With r2SCAN+rVV10, we obtain for Br6 In1 Na2 Sc1 (R3) an In NQCC (absolute value) of 27.6 MHz and a position of the highest-frequency peak in the indium NQR spectrum of 4.59 MHz.

Calculations on Cr2 Fe1 (Fmmm) with r2SCAN (remark: elastically unstable) yield a stiffness coefficient c11 of 259 GPa, a stiffness coefficient c12 of 34.9 GPa, a stiffness coefficient c13 of 58.2 GPa, a stiffness coefficient c22 of 198 GPa, a stiffness coefficient c23 of -13.1 GPa and a stiffness coefficient c33 of 214 GPa.

With r2SCAN+rVV10, we obtain for Br1 Cl3 Cu1 Tl2 (Immm) a cell volume per atom of 27.0 Å³ per atom.

Calculations on N1 O2 Zr5 (C2/c) with r2SCAN yield a bulk elastic modulus of 183 GPa.